Calculated properties

With DFT-PBEsol, we obtain for trigonal ordered ZnS₀.₅Se₀.₅(112̄0) (P3m1) (7.8 Å film) an ionization energy of 6.0 eV.